Computed values

Within BEEF-vdW, TiMn2Co6As6 (R-3) (remark: doubtful: it includes the strain energy of another functional's geometry) is found to have a formation energy referenced to the P-3m1 phases of TiCo2As2 and MnCo2As2 of 3.422 meV/atom.

ordered Mg0.25Cd0.5Hg0.25Se (I-42m) was studied in WC (remark: doubtful: it includes the strain energy of another functional's geometry), where its formation energy per atom equals -0.62 eV/atom.

Within HISS, Li replacing Ru (LiRu) in WC-type RuB (on 1 of 18 sublattice sites) is found to have a DOS near E_F (about ±0.4 eV) of 0.172 states/eV per atom.

Fe substituting for Mo (10-fold site) in WMoS2Te2 (Pmm2) (1 in 4) was studied in rev-vdW-DF2, where its theoretical maximum gap around the Fermi energy equals 0.321 eV and its theoretical E_LUMO − E_HOMO equals 0.321 eV.